triclinic Ca$_2$HNaO$_9$Si$_3$ (space group P$\bar{1}$), P substituting for Si, lattice site 2i, frac. coords [0.36, 0.76, 0.55] | r2SCAN with HSE06 band edges | number of unpaired electrons (q = +1): 0.00 | number of unpaired electrons (q = 0): 1 | number of unpaired electrons (q = -1): 0.00
rhombohedral CaF$_6$Sn (space group R$\bar{3}$), F monovacancy | r2SCAN with HSE06 band edges | PL band width W(300 K) for hole capture by the 0 state: 0.92 eV
monoclinic AuPdY$_2$(001) surface (space group P2$_1$/m), top layer Y, then Au | r²SCAN | surface relaxation Δz of the outer Y atoms (relative to the slab center, outward positive): -0.20 Å
monoclinic CrMnO$_6$Y$_2$(010) surface (space group P2$_1$/c), top layer 2 O, then Y, pattern: 2 of 2 that end so | r2SCAN+U | surface relaxation Δz of the outer O atoms (relative to the slab center, outward positive): -0.22 Å
Magnéli phase O$_9$Ti$_5$ | r²SCAN | E$_f$: -3.3 eV per atom; vs experiment: formation enthalpy -4319.5 kJ/mol, or -3.1978 eV/atom (298 K)
β-lanthanum disulfide, As substituting for S, Wyckoff site 4c, atomic coordinates 0.39, 0.25, 0.14 | r2SCAN with HSE06 band edges (remark: further charges may be stable) | (+/-) transition level above the valence band: 0.38 eV | (+/-) transition level below the conduction band: 0.92 eV
tetragonal Ba$_3$O$_7$Ti$_2$(100) surface (space group I4/mmm), top layer Ba3O7Ti2, then Ba3O7Ti2, from the bulk band edges | r²SCAN | ionization potential: 4.6 eV
tetragonal indium monofluoride(100) surface (space group P4/nmm), top layer half a plane of InF, then InF | r2SCAN+rVV10 | work function Φ: 3.7 eV